Simulation summary

MACE-MPA-0 (machine-learned potential) run on BaNiGe2 (R-3m, rhombohedral) (remark: without LO-TO splitting) finished: maximum zone-center phonon frequency (no LO-TO splitting) = 177 cm^-1